We ran binary-encounter-Bethe (BEB) theory on Hartree-Fock orbitals with an ωB97M-V threshold on gaseous As(SMe)3 (name: tris(methanethiolato)arsine) (remark: not checked against measurements) and found that its electron energy at the peak of the ionization cross section is 64 eV. We ran LAK on r²SCAN geometries on an O atom (bonded to 3 In and 1 Ga; 3.09 Å from the defect) at an O vacancy holding one H (charge +1; as H on metal; the missing O was bonded to 3 In and 1 Ga; nearest metals In at 2.1 Å, In at 2.1 Å, Ga at 2.4 Å, In at 2.6 Å and In at 3.6 Å) in amorphous In-Ga oxide (In:Ga = 3:1) (remark: such values missed their lab check; a learned potential made the glass) and found that its quadrupole coupling C_Q of ¹⁷O is 2.54 MHz.